Q: What does r2SCAN meta-GGA give for La- and W-codoped o-ZrO₂ (Pca2₁), La at 12.5% and W at 6.25% of the cation sublattice (fully relaxed, one Zr₂₆La₄W₂O₆₄ special quasirandom structure (SQS), single-domain, x_1 along the long axis and x_3 along P, with P referenced to fluorite) (remark: not checked against measurements)?
A: The piezoelectric constant d33 is -4.5 pm/V, the piezoelectric constant d31 is -11.2 pm/V, the piezoelectric constant d32 is 0.7 pm/V, the piezoelectric constant d15 is -6.7 pm/V, the piezoelectric constant d24 is 7.0 pm/V and the piezoelectric constant d33,f of a clamped film (along c) is -6.63 pm/V.

Q: What does r²SCAN+rVV10 give for wurtzite-structure AlN containing 16.7 at.% calcium and 16.7 at.% hafnium relative to total cations ((0001) film, ε_xx = ε_yy = -1%, single SQS cell (Al₃₂Ca₈Hf₈N₄₈), lowest unconstrained switching pathway found, 48 f.u. switched)?
A: The volume per cation site (at the transition state) is 24.14 Å³, the c/a ratio (at the transition state) is 1.601 and the computed band gap (at the transition state) is 2.18 eV.

Task: estimate the RPBE on r²SCAN geometries result for Nb diffusion via vacancies in hexagonal VN in P-6m2 (replacing vanadium, with a vanadium-site vacancy as its partner) (remark: not checked against measurements).
Answer: solute-vacancy binding energy (positive if they attract) 0.57 eV

Task: estimate the r²SCAN+rVV10 result for a single gallium adatom supported on monolayer HfS₂ in the 1T phase (remark: may depend on the cell and k-mesh).
Answer: distance to the nearest S atom (at the easiest hop's saddle) 2.61 Å, height above the clean surface's outermost atom (at the easiest hop's saddle) 1.86 Å, Bader charge (at the easiest hop's saddle) 0.69 e and magnitude of its Hirshfeld spin moment (at the easiest hop's saddle) 0.00 μB

Q: What does HSE06 on r²SCAN+rVV10 geometries give for B1-phase ZnO with In occupying 8.33% of the cation sites and 4.17% of the cation sites vacant for charge compensation (stress-free, Zn₄₂In₄O₄₈ SQS supercell, one configuration) (remark: not checked against measurements)?
A: The highest filled level relative to the wurtzite phase's (aligned at the anions) is -0.04 eV and the lowest empty level relative to the wurtzite phase's (aligned at the anions) is 0.23 eV.

Q: What does transition-state theory on HSE06-D3(BJ)//r²SCAN+rVV10 with a ωB97M-V cluster correction give for the etch step (*Ge)2(*GeH)GeH + N2O(g) → (*Ge)2GeH-O-*GeH + N2(g) (N2O inserting O into the Ge-Ge dimer bond) on H-terminated Ge(100)-(2×1) (one H per dimer atom) (simulation cell of 1.28 nm²) (remark: r2SCAN+rVV10 missed its lab check on barriers; a lower path may exist)?
A: The log10 of the rate of crossing the barrier in s⁻¹ (from the gas at 1 Torr, per free site, 25 °C) is -29.4, the log10 of the rate of crossing the barrier in s⁻¹ (from the gas at 1 Torr, per free site, 250 °C) is -15.5, the log10 of the rate of crossing the barrier in s⁻¹ (from the gas at 1 Torr, per free site, 600 °C) is -8.0, the log10 of the rate constant of crossing the barrier in s⁻¹ (from the adsorbed state, 25 °C) is -22.2 and the log10 of the rate constant of crossing the barrier in s⁻¹ (from the adsorbed state, 250 °C) is -7.7.

Task: estimate the PBEsol on HSE06 geometries result for Si_Ga-Hᵢ in GaAs (q = +1, S = 1/2, approximately C_3v symmetry) (remark: this charge is never the stable one).
Answer: net spin on all the As atoms 0.61 electrons, net spin on all the Ga atoms 0.14 electrons, net spin on all the H atoms 0.13 electrons and net spin on all the Si atoms 0.12 electrons

Task: estimate the r²SCAN+rVV10 result for the reaction O-AlMeCl* + OH → O-AlCl(CH2)* + H2O (hydrogen abstraction by a radical; following O-H* + AlMe2Cl → O-AlMeCl* + CH4; the grafted Al is bonded to one O and one OH of the surface) on α-cristobalite SiO₂(101) surface with 4.9 single silanol groups/nm² (in-plane supercell area of 1.63 nm²) (remark: not checked against measurements).
Answer: reaction energy (from the separated reactants to the separated products) -0.80 eV, reaction energy (from the separated reactants to the adsorbed products, before desorption) -1.24 eV and desorption energy of the gaseous product 0.44 eV